Simulation summary

According to r²SCAN, Th3Os2Ga2 (Immm) has a magnetic moment of 0.0 μB/atom.